* HgNa2GeTe4 (I-4): r²SCAN bulk modulus 21 GPa